When Ba2Bi2Ca2S (Fmmm, no. 69) is calculated with DFT (PBEsol), the calculated band gap is 0.4 eV.

We ran BLYP+D3 on a 2D sheet of AlPS4 (C2/m, no. 12) (2 layers thick) and found that its electron effective mass m* is 0.47 m₀.

We ran HSE06 hybrid DFT on Al3Co2Cu (P4/mmm, no. 123) (remark: doubtful: the cells may be in different spin or electronic states, so their differences needn't come from the stated change) and found that its density of states N(E) averaged over approximately E_F ± 0.2 eV is 0.257 states/eV per atom.

When a (101)-oriented surface of Al5NiRu4 (P4/mmm, no. 123) (11.7 Å slab) is calculated with HSE06 hybrid DFT, the calculated band gap is 0.0 eV.

We ran WC on a (11-20)-oriented surface of ordered Hg0.5Zn0.5Se0.25Te0.75 (P3m1, no. 156) (4.4 Å slab) and found that its electron affinity (EA) is 3.4 eV.

When the (11-20) surface of Li6AsSb (P-6m2) (9.0 Å film) is calculated with DFT (PBEsol), the calculated band gap is 0.8 eV.

We ran HISS on a (010)-oriented surface of Ga2O7V2 (C2/m, no. 12) (12.8 Å slab) and found that its calculated band gap is 3.0 eV.

When the (0001) surface of MgZrO3 (R-3) (9.4 Å film) is calculated with r2SCAN+D3(BJ)-ATM, the surface energy γ is 1.5 J/m2.

We ran r2SCAN meta-GGA on a (101)-oriented surface of ordered Sc0.5Al0.5N (P4/nmm, no. 129) (11.5 Å slab) and found that its electron affinity (EA) is 2.7 eV.

When a W atom occupying a Mo lattice site (W_Mo) (next to 3 C and 3 N) in CMo2N3Ta2 (P3m1, no. 156) (doped with 25% tungsten) is calculated with TPSS, the density of states N(E) averaged over approximately E_F ± 0.4 eV is 0.322 states/eV per atom.

We ran PET-OMAD-S (machine-learned potential) on a neutral missing Ga atom (v_Ga) (5-fold site) in Cu6Ga5Sc3 (C2/m, no. 12) (28 atoms per supercell, pure elements as reference) and found that its formation energy E_f is 2.0 eV.

We ran r2SCAN meta-GGA on Ca5MgS2Te4 (C2/m, no. 12) and found that its crystal density is 3.867 g/cm³, its average nearest-neighbor distance is 2.914 angstrom, its length of lattice vector a is 7.541 angstrom, its b-axis length is 12.94 angstrom, its unit-cell parameter c is 7.546 angstrom and its lattice parameter β (conventional cell) is 111.3 degrees.

We ran r2SCAN meta-GGA on Au substituting for Ga in wurtzite GaP (P63mc) (1 in 18) and found that its length of lattice vector a is 3.835 angstrom, its unit-cell parameter c is 6.367 angstrom, its average distance from the impurity site to the 4 nearest atoms is 2.401 angstrom and its volume change per atom is 0.153 %.

We ran r2SCAN meta-GGA on Fe7MnNi3Pt3 (P4mm, no. 99) (remark: doubtful: the cell is unstable against strain in DFT) and found that its elastic stiffness constant C44 is 108.7 GPa and its polycrystalline Poisson's ratio ν (Hill average) is 0.311.

When a neutral Li interstitial in In2GaP2As (I-4m2) (30-atom cell, from the pure elements) is calculated with HSE06 hybrid DFT (remark: doubtful: it includes the strain energy of another functional's geometry), the formation energy E_f is 0.4 eV.

We ran HSE06 hybrid DFT on a (101)-oriented surface of Al3NbPd2 (P4/mmm, no. 123) (8.5 Å slab) (remark: doubtful: it includes the strain energy of another functional's geometry) and found that its surface energy γ is 1.9 J/m2.

When B2CaO4 (P1, no. 1) is calculated with HSE06 hybrid DFT, the length of lattice vector a is 5.180 angstrom, the b-axis length is 11.96 angstrom and the unit-cell parameter c is 4.765 angstrom.

We ran PBE0 on neutral Sn on the Ge site (Sn_Ge) (site 1 of 3) in Ge4O9Sn (C2, no. 5) (28-atom supercell) and found that its calculated largest gap near E_F is 5.356 eV and its calculated ε(lowest unoccupied) − ε(highest occupied) is 5.356 eV.

When a (110)-oriented surface of Al3Mn4Ta (P4/mmm, no. 123) (4.2 Å slab) is calculated with MACE-MPA-0 (machine-learned potential), the surface energy γ is 1.7 J/m2.

We ran rVV10 on a sheet of NaTaBr6 (C2/m) (1 layer) and found that its formation enthalpy is -1.3 eV per atom.

When the (11-20) surface of FeCo3 (R-3m) (3.7 Å film) is calculated with HISS (remark: doubtful), the WF is 4.0 eV.

We ran HSE06 hybrid DFT on a neutral Sc vacancy (next to 3 Ag, 1 Cu, 4 Pt and 6 Sc) in Sc4Pt2AgCu (R-3m) (32-atom cell) and found that its density of states N(E) averaged over approximately E_F ± 0.4 eV is 0.542 states/eV per atom.

When a 2D sheet of F6NiSn2 (P-3, no. 147) (layer count 1) is calculated with rVV10, the reciprocal of the direction-averaged inverse hole effective mass is 4.315 m₀ and the maximum site-projected spin moment is 1.680 μ_B.

We ran r2SCAN meta-GGA on Cu4GeLa2P3 (P-4m2, no. 115) and found that its length of lattice vector a is 4.197 angstrom, its unit-cell parameter c is 9.653 angstrom, its crystal density is 6.813 g/cm³, its average nearest-neighbor distance is 2.543 angstrom and its average distance d_avg from P to the 4 nearest atoms is 2.425 angstrom.